Within r²SCAN, Al3MoRu2 in P4/mmm is found to have a density of electronic states g(E) within roughly 0.2 eV on either side of the Fermi level of 0.500 states/eV per atom, a polycrystalline shear modulus in the Voigt-Reuss-Hill approximation of 107.2 GPa, an E_VRH of 273.7 GPa, an elastic tensor component C11 of 347.0 GPa, an elastic tensor component C12 of 138.7 GPa and an elastic tensor component C13 of 144.6 GPa.
Pd2Ni3GeSi3 in Amm2 was studied in HSE (remark: doubtful), where its density of electronic states g(E) within roughly 0.2 eV on either side of the Fermi level equals 0.221 states/eV per atom.